Calculations on LiMg₂In₂ [Cmcm] with r2SCAN, with faces that a learned potential relaxed and DFT didn't yield a formation energy of a 5 nm particle, from slabs that a learned potential relaxed and DFT didn't of -0.096 eV per atom.

With r2SCAN, with faces that a learned potential relaxed and DFT didn't, we obtain for LuRh₆Ge₄ [P6̄m2] a formation energy of a 5 nm particle, from slabs that a learned potential relaxed and DFT didn't of -0.498 eV per atom.